With r2SCAN+rVV10, we obtain for the ligand transfer O* + Hhfac → O-H* + hfac*, which hands hfac to a top Ti atom (originally bonded to 5 O) on bare anatase TiO2(101) (1.55 nm² cell) an atomic charge of the reacting Ti atom at the transition state from Bader analysis of 2.34 e and an atomic charge of the reacting H atom at the transition state from Bader analysis of 0.67 e.
Calculations on the reaction [C2H3O2]* + MoCp2H2 → H* + [C2H3O2]MoH(C5H5)2* (MoCp2H2 = bis(cyclopentadienyl)dihydridomolybdenum) at a full inhibitor layer of acetic acid (bound by AcOH → C2H3O2* + ½ H2; 5.6 per nm²) on pristine TiN(100) (in-plane cell area 1.78 nm²) with r2SCAN+rVV10 (remark: an unconfirmed saddle) yield an atoms-in-molecules (AIM) charge of the reacting Ti atom at the transition state of 1.92 e, an atoms-in-molecules (AIM) charge of the reacting O atom at the transition state of -1.27 e, an atoms-in-molecules (AIM) charge of the reacting Mo atom at the transition state of 1.47 e and an atoms-in-molecules (AIM) charge of the reacting H atom at the transition state of -0.45 e.
With r2SCAN+rVV10, we obtain for the reaction Ru(dmpd)2 → C14H21Ru* + H* (by C-H scission; Ru(dmpd)2 = bis(2,4-dimethylpentadienyl)ruthenium) on bare TiSi2(001) in the C54 phase (in-plane cell area 1.57 nm²) (remark: other bonds change too; the slab has a lower form) an atoms-in-molecules (AIM) charge of the reacting Ti atom at the transition state of 1.32 e, an atoms-in-molecules (AIM) charge of the reacting C atom at the transition state of -0.22 e and an atoms-in-molecules (AIM) charge of the reacting H atom at the transition state of -0.24 e.
With r2SCAN+rVV10, we obtain for the etch step (*O)3Ti(OH) + HF(g) → (*O)3TiF + H2O(g) (HF replacing OH; Ti in place of the reacting Si atom) on hydroxylated α-cristobalite SiO2(101) (4.9 OH/nm², single silanols) (A_cell = 1.63 nm²) (remark: the saddle covers only a later part of the step; charges from the smooth valence density) a Bader effective charge of the reacting Ti atom at the reaction's saddle point of 2.34 e, a Bader effective charge of the reacting O atom at the reaction's saddle point of -1.31 e, a Bader effective charge of the reacting F atom at the reaction's saddle point of -0.66 e and a Bader effective charge of the reacting H atom at the reaction's saddle point of 0.65 e.
Calculations on the etch step (*N)2(*NH)TiF + H2O(g) → (*N)2TiF(OH)···*NH2 (H2O adding across the Ti-N back bond (to *NH); Ti in place of the reacting Si atom) on β-Si3N4(0001) with 6.0 × 10¹⁴ NH2/cm² and 6.0 × 10¹⁴ NH/cm² (A_cell = 1.50 nm²) with r2SCAN+rVV10 (remark: charges from the smooth valence density) yield a Bader effective charge of the reacting Ti atom at the reaction's saddle point of 2.19 e, a Bader effective charge of the reacting N atom at the reaction's saddle point of -1.76 e, a Bader effective charge of the reacting O atom at the reaction's saddle point of -1.30 e and a Bader effective charge of the reacting H atom at the reaction's saddle point of 0.58 e.
Calculations on the reaction Ti(NMe2)4 → Ti(NMe2)3* + NMe2* (Ti(NMe2)4 = tetrakis(dimethylamido)titanium) on bare Cu(111) (0.88 nm² cell) with r2SCAN+rVV10 (remark: crowded by its periodic images) yield an atoms-in-molecules (AIM) charge of the reacting Ti atom at the transition state of 1.91 e and an atoms-in-molecules (AIM) charge of the reacting N atom at the transition state of -1.11 e.